| formula | case | method | remark | result |
|---|---|---|---|---|
| adsorbate-free Cu(100) surface | ordered monolayer of the carboxylic acid C7HF5O2 (R-COOH → RCOO* + ½ H2, R = pentafluorophenyl), coverage 3.94 molecules nm⁻², 2 per surface cell | optB88-vdW on rev-vdW-DF2 geometries | this kind of calculation missed its lab check; such changes were mostly too negative; noisy by about 0.05 eV | change in work function on coating 0.64 eV |
| clean rutile SnO2(110) | ordered monolayer of the thiol C12H23F3S (R-SH → RS* + H*, R = 12,12,12-trifluorododecyl, H* on a surface anion), coverage 3.11 molecules nm⁻², 2 per surface cell | rev-vdW-DF2 | this kind of calculation missed its lab check; sensitive to the slab's thickness; such changes were mostly too negative | change in work function on coating (the step in the vacuum level, with no band bending) -0.33 eV |
| adsorbate-free Rh(111) surface | ordered monolayer of the alkyne C20H38 (R-C≡CH → RCC* + ½ H2, R = octadecyl), coverage 4.6 molecules nm⁻², 2 per surface cell | rev-vdW-DF2 | this kind of calculation missed its lab check; such changes were mostly too negative | change in work function on coating -1.46 eV |
| clean rutile GeO2(110) | ordered monolayer of the thiol C10H5F17S (R-SH → RS* + H*, R = 1H,1H,2H,2H-perfluorodecyl, H* on a surface anion), coverage 3.74 molecules nm⁻², 2 per surface cell | r2SCAN+rVV10 on rev-vdW-DF2 geometries | this kind of calculation missed its lab check; sensitive to the slab's thickness; such changes were mostly too negative | change in work function on coating (the step in the vacuum level, with no band bending) -0.47 eV |
| clean AlN(10-10) surface | ordered monolayer of the alcohol C18H38O (R-OH → RO* + H*, R = octadecyl, H* on a surface anion), coverage 3.24 molecules nm⁻², 1 per surface cell | r2SCAN+rVV10 on rev-vdW-DF2 geometries | this kind of calculation missed its lab check; such changes were mostly too negative | change in work function on coating (the step in the vacuum level, with no band bending) -0.02 eV |
| bare monoclinic ZrO2(001) | ordered monolayer of the amine C8H19N (R-NH2 → RNH2*, R = octyl), 2.48 molecules per nm², 2 per cell | optB88-vdW on rev-vdW-DF2 geometries | this kind of calculation missed its lab check; such changes were mostly too negative; the surface may rebuild to a lower form; includes a rearrangement of the surface | change in work function on coating (the step in the vacuum level, with no band bending) -1.60 eV |
| bare tetragonal SrTiO3(001), SrO-ended | ordered monolayer of the sulfonic acid C8H18O3S (R-SO3H → RSO3* + H*, R = octyl, H* on a surface anion), coverage 2.2 molecules nm⁻², 2 per surface cell | rev-vdW-DF2 | this kind of calculation missed its lab check; such changes were mostly too negative | change in work function on coating (the step in the vacuum level, with no band bending) 1.24 eV |
| hydroxylated α-Al2O3(0001) (15.3 bridging OH/nm²) | ordered monolayer of the aminosilane C16H34F3NSi (O-H* + R-SiMe2(NMe2) → O-SiMe2R* + HNMe2, R = 12,12,12-trifluorododecyl), coverage 2.56 molecules nm⁻², 2 per surface cell | r2SCAN+rVV10 on rev-vdW-DF2 geometries | this kind of calculation missed its lab check; such changes were mostly too negative | change in work function on coating (the step in the vacuum level, with no band bending) 1.81 eV |
| clean TiN(100) surface | ordered monolayer of the alkyne C20H38 (R-C≡CH → RCC* + ½ H2, R = octadecyl), coverage 3.74 molecules nm⁻², 1 per surface cell | rev-vdW-DF2 | this kind of calculation missed its lab check; such changes were mostly too negative | change in work function on coating 0.80 eV |
| clean RuAl(110) surface | ordered monolayer of the thiol C4H10S (R-SH → RS* + ½ H2, R = butyl), coverage 5.32 molecules nm⁻², 2 per surface cell | BEEF-vdW on rev-vdW-DF2 geometries | this kind of calculation missed its lab check; r2SCAN+rVV10's magnetism here may be an artefact; such changes were mostly too negative | change in work function on coating -1.28 eV |
| adsorbate-free Ta(110) surface | ordered monolayer of the thiol C7H8S (R-SH → RS* + ½ H2, R = benzyl), coverage 3.72 molecules nm⁻², 2 per surface cell | rev-vdW-DF2 | this kind of calculation missed its lab check; such changes were mostly too negative; a ring has leant over, and binds through its carbons | change in work function on coating -1.85 eV |